When Ga4ZnHg3Sr2 in P-4m2, #115 is calculated with PBEsol, the bulk modulus is 55 GPa.

When TlAuPd2 in P42/mmc, #131 (pressure: 4 GPa) is calculated with r2SCAN, the electronic DOS in a window of about ±0.4 eV centered on the Fermi energy is 0.340 states/eV per atom.

When Mo2PtSe4Te2 in P-6m2, #187 is calculated with rev-vdW-DF2, the formation energy from the elements is -0.40 eV/atom.

We ran TM on InLaS2 in R-3m, #166 and found that its conduction-band effective mass is 1.13 m_e.

When C12Cl8N4S2 in C2/m, #12 is calculated with r2SCAN+rVV10, the mean atomic volume is 16.4 Å³/atom.

We ran WC on Mn2RhSe4 in C2/m (spins parallel) and found that its net magnetization is 0.77 μ_B/atom.

We ran PBEsol on YAl2N3 in Amm2 and found that its hole effective mass (harmonic mean over directions) is 0.335 m_e.

When SnAsO4F in C2/m, #12 is calculated with r2SCAN, the hole effective mass (harmonic mean over directions) is 2.653 m_e.